Calculated properties

Within r2SCAN, monoclinic In₂Hf₄C₃ (space group C2/m) (no spin) is found to have a computed band gap of 0.00 eV.

The (10-10) surface of Hf3B4N (space group P63/mmc) was studied in r2SCAN, where its surface energy equals 3.00 J/m2.

Within r2SCAN, a (10-2) slab of monoclinic Al₃CuPN₅ (space group P2₁) is found to have an ionization energy of 4.33 eV.

Within the study of adsorption in BEEF-vdW (on RPBE's structures), the (10-11) surface of Ni4Al3Ge (space group R3) (slab: large) is found to have a spread of the adsorption energy of Cl over BEEF-vdW's ensemble of 0.13 eV, a spread of the adsorption energy of OH over BEEF-vdW's ensemble of 0.20 eV and a spread of the adsorption energy of Cl less that of OH over BEEF-vdW's ensemble of 0.10 eV.

Within HSE06 with spin-orbit coupling where it matters, over all directions, Mg2ZnO3 (space group Immm) is found to have a mean electron mass of 0.33 m_e.

Within r2SCAN, monoclinic La₅Se₇ (space group C2/m) is found to have a volume of 30.4 Å³/atom.

tetragonal Bi₂Co₄FeMn₃ (space group I4/mmm) was studied in r2SCAN, where its shear modulus equals 53 GPa and its Young's modulus equals 133 GPa.

monoclinic CrAuTe₄ (space group P2₁/c) was studied in r2SCAN, where its largest atomic moment equals 3.14 μB, its magnetisation equals 0.00 T, its size of the spin polarisation at Fermi level equals 0.00 % and its lead of parallel spins over the best other order equals -10 meV per magnetic atom.

AlIr2O6 (space group C2/m) was studied in r2SCAN, where its energy of formation equals -1.58 eV/atom.

Within r2SCAN, triclinic AlSc₂Rb₃F₁₂ (space group P-1) (no spin) is found to have an energy of formation of -3.81 eV/atom.

monoclinic InBiF₈ (space group C2/m) was studied in HSE06+D3, where its computed band gap equals 5.05 eV.

orthorhombic TaAg₃Te₃Se (space group Pmn2₁) was studied in r2SCAN, where its net moment equals 0.00 μB/atom.